First-principles data

Q: What does B2GP-PLYP-D3(BJ)//ωB97X-D3(BJ) give for the electron-attachment-induced fragmentation of vapor-phase V(CF3)Cl3 into V(CF3)Cl2⁻ and neutral Cl (remark: not checked against measurements)?
A: The reaction threshold energy from thermochemistry at 0 K is 0.38 eV.

Task: estimate the B2GP-PLYP-D3(BJ)//ωB97X-D3(BJ) result for the gas-phase ion-pair formation e⁻ + Ru(CO)3(PMe3) → Ru(CO)2(PMe3)⁻ + CO⁺ + e⁻ (remark: not checked against measurements).
Answer: reaction threshold energy from thermochemistry at 0 K 14.82 eV

Task: estimate the PBE0-D3(BJ)//ωB97X-D3(BJ) result for the loss of Br⁻ from GeBrI2 on gas-phase electron attachment to leave neutral GeI2 (remark: not checked against measurements).
Answer: reaction threshold energy from thermochemistry at 0 K -1.48 eV

Task: estimate the PBE0-D3(BJ)//ωB97X-D3(BJ) result for the gas-phase dissociative ionization e⁻ + Ti(NMe2)4 → Ti(NMe2)3⁺ + NMe2 + 2 e⁻ (remark: not checked against measurements).
Answer: reaction threshold energy from thermochemistry at 0 K 8.86 eV

Task: estimate the CCSD(T)//ωB97X-D3(BJ) result for the gas-phase ion-pair formation e⁻ + SnH3(NHMe) → SnH3⁻ + NHMe⁺ (rearranged) + e⁻ (remark: not checked against measurements).
Answer: reaction threshold energy from thermochemistry at 0 K 6.93 eV

Task: estimate the r2SCAN-D4//ωB97X-D3(BJ) result for the electron-attachment-induced fragmentation of vapor-phase TaCl4(OH) into TaCl3(OH)⁻ and neutral Cl (remark: not checked against measurements).
Answer: reaction threshold energy from thermochemistry at 0 K 2.51 eV

Q: What does B2GP-PLYP-D3(BJ)//ωB97X-D3(BJ) give for CuCl⁺ formation from gas-phase CuFCl (e⁻ + CuFCl → CuCl⁺ + F + 2e⁻) (remark: not checked against measurements)?
A: The reaction threshold energy from thermochemistry at 0 K is 12.96 eV.

Q: What does r2SCAN-D4//ωB97X-D3(BJ) give for the gas-phase dissociative ionization e⁻ + NiCl2(py) → NiCl(py)⁺ + Cl + 2 e⁻ (py: pyridine) (remark: not checked against measurements)?
A: The reaction threshold energy from thermochemistry at 0 K is 10.75 eV.

Task: estimate the r2SCAN-D4//ωB97X-D3(BJ) result for the gas-phase dissociative ionization e⁻ + ZnMe2(SMe2) → ZnMe2⁺ + Me2S + 2 e⁻ (remark: not checked against measurements).
Answer: reaction threshold energy from thermochemistry at 0 K 9.01 eV

Task: estimate the B2GP-PLYP-D3(BJ)//ωB97X-D3(BJ) result for the gas-phase dissociative ionization e⁻ + SiMe3(CH2tBu) → SiMe2(CH2tBu)⁺ + CH3 + 2 e⁻ (remark: not checked against measurements).
Answer: reaction threshold energy from thermochemistry at 0 K 9.68 eV

Task: estimate the CCSD(T)//ωB97X-D3(BJ) result for NH2⁻ formation via Rh atom loss upon electron attachment to gas-phase Rh(NH2) (remark: not checked against measurements; a ground state's spin is unsure; an atom's spin-orbit lowering may be too small).
Answer: reaction threshold energy from thermochemistry at 0 K 1.82 eV

Q: What does B2GP-PLYP-D3(BJ)//ωB97X-D3(BJ) give for the gas-phase dissociative electron attachment e⁻ + GeCl2(NMe2) → GeCl(NMe2)⁻ + Cl (remark: not checked against measurements)?
A: The reaction threshold energy from thermochemistry at 0 K is 1.45 eV.